- orthorhombic Ag2SbTeSe2 (Cmc21): HSE06 computed bandgap energy 0.0 eV
- rhombohedral NiNaP3O9 (R3): r2SCAN+U effective density of states for holes at T = 300 K 2e+21 per cm³, spacing between the uppermost valence band and the next one of like spin 0.00 eV, magnitude of the VBM offset between spin channels 0.02 eV
- tetragonal TlRbS2 (I4/mcm): HSE06 computed direct band gap 2.38 eV, computed SOC-corrected band gap 2.35 eV, computed minimum direct band gap with spin-orbit coupling 2.35 eV
- triclinic C9H20Cl2O4Ti (P-1): r2SCAN+rVV10 energy above the hull (EAH) 107 meV atom⁻¹, atomisation energy per atom 4.32 eV/atom, crystal density 1.55 g/cc
- monoclinic RuFeBr6 (Cm): HSE06 largest absolute integrated magnetization in any Fe atomic sphere 3.94 μ_B, largest absolute integrated magnetization in any Ru atomic sphere 0.98 μ_B, largest absolute integrated magnetization in any Br atomic sphere 0.12 μ_B
- tetragonal InAg2TeSe4 (I-4m2): r2SCAN EFG tensor eigenvalue Vzz for In -6.06 ×10²¹ V/m², asymmetry parameter of the electric field gradient at In 0.00, In NQCC (absolute value) 113 MHz, highest nuclear quadrupole resonance frequency of indium 18.9 MHz, EFG tensor eigenvalue Vzz for Te 26.9 ×10²¹ V/m², asymmetry parameter of the electric field gradient at Te 0.00
- NaSn(CO3)(PO4) (P21/m): r2SCAN a-axis hole mass mh,a 27 mₑ, hole effective mass along c 42 mₑ
- hexagonal YN (P63/mmc): r2SCAN EFG tensor eigenvalue Vzz for Y -2.34 ×10²¹ V/m², asymmetry parameter of the electric field gradient at Y 0.00, EFG tensor eigenvalue Vzz for N -0.40 ×10²¹ V/m², asymmetry parameter of the electric field gradient at N 0.00, N NQCC (absolute value) 0.200 MHz, highest nuclear quadrupole resonance frequency of nitrogen 0.150 MHz